Calculated properties

Compound & Symmetry & Case & Functional & Remark & Result \\
\hline
Mn2InGe & P4/mmm & - & PET-OMat-S (machine-learned potential) & - & modulus of rigidity (Hill average) 18.30 GPa; VRH Young's modulus 50.95 GPa; elastic stiffness constant C$_{11}$ 140.8 GPa; elastic stiffness constant C$_{12}$ 62.16 GPa; elastic stiffness constant C$_{13}$ 66.88 GPa; elastic stiffness constant C$_{33}$ 75.92 GPa \\
tetragonal FeCo$_{2}$In & #123 & - & MACE-MPA-0 (machine-learned potential) & - & modulus of rigidity (Hill average) 75.15 GPa; VRH Young's modulus 196.4 GPa; elastic stiffness constant C$_{11}$ 285.4 GPa; elastic stiffness constant C$_{12}$ 68.39 GPa; elastic stiffness constant C$_{13}$ 151.7 GPa; elastic stiffness constant C$_{33}$ 207.8 GPa \\
Rb2PdS2 & Cmc21 & - & PET-OMat-S (machine-learned potential) & - & modulus of rigidity (Hill average) 11.19 GPa; VRH Young's modulus 29.90 GPa; Poisson's ratio ν$_{H}$ in the Hill approximation 0.336; isotropic aggregate V$_{P}$ 3.346 km s⁻¹; aggregate shear-wave velocity V$_{S}$ 1.662 km s⁻¹; elastic Debye temperature θ$_{D}$ 182.9 K \\
tetragonal Pd$_{3}$Zn$_{2}$In & #123 & - & PET-MAD-S 1.6 (machine-learned potential) & - & modulus of rigidity (Hill average) 36.56 GPa; VRH Young's modulus 99.93 GPa; elastic stiffness constant C$_{11}$ 143.3 GPa; elastic stiffness constant C$_{12}$ 118.4 GPa; elastic stiffness constant C$_{13}$ 113.1 GPa; elastic stiffness constant C$_{33}$ 149.2 GPa \\
orthorhombic Fe$_{3}$CoPt$_{4}$Ni$_{4}$ & #25 & - & PET-OMat-S (machine-learned potential) & - & modulus of rigidity (Hill average) 97.53 GPa; VRH Young's modulus 225.8 GPa; Poisson's ratio ν$_{H}$ in the Hill approximation 0.158; isotropic aggregate V$_{P}$ 4.234 km s⁻¹; aggregate shear-wave velocity V$_{S}$ 2.700 km s⁻¹; elastic Debye temperature θ$_{D}$ 377.3 K \\
tetragonal PtNi$_{2}$Ga & #119 & - & MACE-MPA-0 (machine-learned potential) & - & modulus of rigidity (Hill average) 60.71 GPa; VRH Young's modulus 164.5 GPa; elastic stiffness constant C$_{11}$ 249.8 GPa; elastic stiffness constant C$_{12}$ 157.8 GPa; elastic stiffness constant C$_{13}$ 167.7 GPa; elastic stiffness constant C$_{33}$ 219.8 GPa \\
monoclinic ordered Ti$_{0.75}$Zr$_{0.25}$Ru & #12 & - & MACE-MPA-0 (machine-learned potential) & - & modulus of rigidity (Hill average) 84.72 GPa; VRH Young's modulus 223.2 GPa; Poisson's ratio ν$_{H}$ in the Hill approximation 0.318; isotropic aggregate V$_{P}$ 6.061 km s⁻¹; aggregate shear-wave velocity V$_{S}$ 3.134 km s⁻¹; elastic Debye temperature θ$_{D}$ 420.0 K \\
orthorhombic Cs$_{2}$RbCd$_{12}$As$_{9}$ & #65 & - & PET-MAD-S 1.6 (machine-learned potential) & - & modulus of rigidity (Hill average) 15.69 GPa; VRH Young's modulus 40.00 GPa; Poisson's ratio ν$_{H}$ in the Hill approximation 0.275; isotropic aggregate V$_{P}$ 2.921 km s⁻¹; aggregate shear-wave velocity V$_{S}$ 1.627 km s⁻¹; elastic Debye temperature θ$_{D}$ 178.2 K \\
Hf2WCo3AlGe2 & Pm & - & PET-OMat-S (machine-learned potential) & - & modulus of rigidity (Hill average) 76.97 GPa; VRH Young's modulus 201.3 GPa; Poisson's ratio ν$_{H}$ in the Hill approximation 0.308; isotropic aggregate V$_{P}$ 4.976 km s⁻¹; aggregate shear-wave velocity V$_{S}$ 2.623 km s⁻¹; elastic Debye temperature θ$_{D}$ 356.6 K \\
hexagonal RbBaAs & #189 & on the lattice of KBaAs & PBEsol & - & modulus of rigidity (Hill average) 11.36 GPa; VRH Young's modulus 30.49 GPa; elastic stiffness constant C$_{11}$ 46.87 GPa; elastic stiffness constant C$_{12}$ 29.38 GPa; elastic stiffness constant C$_{13}$ 20.91 GPa \\
trigonal Hg$_{5}$ZnS$_{2}$Te$_{4}$ & #156 & on the lattice of Cd5ZnS2Te4 & PBEsol & - & modulus of rigidity (Hill average) 14.39 GPa; VRH Young's modulus 39.43 GPa; elastic stiffness constant C$_{11}$ 73.32 GPa; elastic stiffness constant C$_{12}$ 38.82 GPa; elastic stiffness constant C$_{13}$ 36.72 GPa; elastic stiffness constant C$_{33}$ 85.34 GPa \\
tetragonal Hf$_{2}$Mn & #139 & on the lattice of Ta2Mn & PET-OMat-S (machine-learned potential) & - & modulus of rigidity (Hill average) 50.18 GPa; VRH Young's modulus 138.7 GPa; elastic stiffness constant C$_{11}$ 324.3 GPa; elastic stiffness constant C$_{12}$ 126.4 GPa; elastic stiffness constant C$_{13}$ 143.8 GPa; elastic stiffness constant C$_{33}$ 292.4 GPa \\
tetragonal LaAg$_{6}$Si$_{2}$ & #123 & - & PET-OMAD-S (machine-learned potential) & - & modulus of rigidity (Hill average) 33.58 GPa; VRH Young's modulus 90.64 GPa; elastic stiffness constant C$_{11}$ 135.5 GPa; elastic stiffness constant C$_{12}$ 68.38 GPa; elastic stiffness constant C$_{13}$ 92.85 GPa; elastic stiffness constant C$_{33}$ 128.2 GPa \\
rhombohedral BaCu$_{4}$P$_{2}$ & #166 & - & PET-OMat-S (machine-learned potential) & - & modulus of rigidity (Hill average) 26.78 GPa; VRH Young's modulus 72.82 GPa; elastic stiffness constant C$_{11}$ 152.1 GPa; elastic stiffness constant C$_{12}$ 70.03 GPa; elastic stiffness constant C$_{13}$ 48.43 GPa; elastic stiffness constant C$_{33}$ 143.3 GPa \\
cubic Co$_{7}$Au & #225 & - & SevenNet-0 (machine-learned potential) & doubtful: the cell is unstable against strain in DFT & modulus of rigidity (Hill average) 56.65 GPa; VRH Young's modulus 154.2 GPa; elastic stiffness constant C$_{11}$ 228.9 GPa; elastic stiffness constant C$_{12}$ 162.3 GPa; elastic stiffness constant C$_{44}$ 80.93 GPa; Poisson's ratio ν$_{H}$ in the Hill approximation 0.361 \\
tetragonal Ag$_{8}$Si & #139 & - & GFN1-xTB (tight binding) & - & modulus of rigidity (Hill average) 19.17 GPa; VRH Young's modulus 54.54 GPa; elastic stiffness constant C$_{11}$ 146.9 GPa; elastic stiffness constant C$_{12}$ 95.52 GPa; elastic stiffness constant C$_{13}$ 109.0 GPa; elastic stiffness constant C$_{33}$ 131.7 GPa \\
tetragonal Hf$_{3}$FeCo$_{2}$ & #123 & - & PET-OMat-S (machine-learned potential) & - & modulus of rigidity (Hill average) 65.56 GPa; VRH Young's modulus 171.5 GPa; elastic stiffness constant C$_{11}$ 252.5 GPa; elastic stiffness constant C$_{12}$ 96.94 GPa; elastic stiffness constant C$_{13}$ 100.3 GPa; elastic stiffness constant C$_{33}$ 241.4 GPa \\
orthorhombic Sr$_{4}$Rh$_{3}$P & #25 & - & PET-OMat-S (machine-learned potential) & - & modulus of rigidity (Hill average) 17.48 GPa; VRH Young's modulus 46.17 GPa; Poisson's ratio ν$_{H}$ in the Hill approximation 0.321; isotropic aggregate V$_{P}$ 3.558 km s⁻¹; aggregate shear-wave velocity V$_{S}$ 1.827 km s⁻¹; elastic Debye temperature θ$_{D}$ 202.2 K \\
tetragonal BaSiN$_{2}$ & #122 & - & MACE-MPA-0 (machine-learned potential) & - & modulus of rigidity (Hill average) 45.03 GPa; VRH Young's modulus 120.1 GPa; elastic stiffness constant C$_{11}$ 252.6 GPa; elastic stiffness constant C$_{12}$ 60.25 GPa; elastic stiffness constant C$_{13}$ 96.05 GPa; elastic stiffness constant C$_{33}$ 123.6 GPa \\
Re3PtS4Te4 & R3m & - & MACE-MPA-0 (machine-learned potential) & - & modulus of rigidity (Hill average) 19.40 GPa; VRH Young's modulus 50.76 GPa; elastic stiffness constant C$_{11}$ 98.07 GPa; elastic stiffness constant C$_{12}$ 43.70 GPa; elastic stiffness constant C$_{13}$ 24.80 GPa; elastic stiffness constant C$_{33}$ 48.49 GPa \\
tetragonal ordered In$_{0.5}$Al$_{0.5}$BSb$_{2}$ & #121 & - & PBEsol & - & modulus of rigidity (Hill average) 35.35 GPa; VRH Young's modulus 90.17 GPa; elastic stiffness constant C$_{11}$ 95.92 GPa; elastic stiffness constant C$_{12}$ 50.61 GPa; elastic stiffness constant C$_{13}$ 47.68 GPa; elastic stiffness constant C$_{33}$ 120.2 GPa \\
triclinic InAsS$_{3}$Se & #1 & - & PBEsol & - & modulus of rigidity (Hill average) 10.17 GPa; VRH Young's modulus 25.83 GPa; Poisson's ratio ν$_{H}$ in the Hill approximation 0.270; isotropic aggregate V$_{P}$ 2.874 km s⁻¹; aggregate shear-wave velocity V$_{S}$ 1.613 km s⁻¹ \\
orthorhombic MgRh$_{4}$Ga$_{3}$ & #65 & - & PET-OMAD-S (machine-learned potential) & - & modulus of rigidity (Hill average) 82.37 GPa; VRH Young's modulus 213.0 GPa; Poisson's ratio ν$_{H}$ in the Hill approximation 0.293; isotropic aggregate V$_{P}$ 5.343 km s⁻¹; aggregate shear-wave velocity V$_{S}$ 2.890 km s⁻¹; elastic Debye temperature θ$_{D}$ 402.5 K \\
Li2Ge2S3 & C2/m & - & PET-MAD-S 1.6 (machine-learned potential) & - & modulus of rigidity (Hill average) 18.75 GPa; VRH Young's modulus 44.96 GPa; Poisson's ratio ν$_{H}$ in the Hill approximation 0.199; isotropic aggregate V$_{P}$ 4.095 km s⁻¹; aggregate shear-wave velocity V$_{S}$ 2.510 km s⁻¹; elastic Debye temperature θ$_{D}$ 302.1 K \\